Computed values

We ran DFT (r2SCAN) on an yttrium-for-hafnium substitution (next to 4 C and 2 N) in Hf4C3N [Pm-3m] (x_Y = 25%) and found that its unit cell dimension a is 4.696 Å, its average of the 6 shortest interatomic distances from the doping site is 2.348 Å and its per-atom volume change ΔV/V_0 is 6.177 %.
When GeSi4 [R3m] is calculated with DFT (PBEsol), the unit cell dimension a is 3.873 Å and the unit cell dimension c is 47.41 Å.